{"formula": "an O vacancy near the interface of amorphous HfO2 on monolayer WSe2", "case": "4.2 Å into the amorphous HfO2 from interface 2, at a site bonded to 3 Hf", "xc": "HSE06+D3(BJ)", "remark": "one site in one model; shallow levels aren't counted; a nearby site is lower; a lower state of another sort isn't counted; a lower structure may be missing", "stable charge with the Fermi level at the VBM of monolayer WSe2 [e]": 2, "stable charge with the Fermi level at the CBM of monolayer WSe2 [e]": 0.00}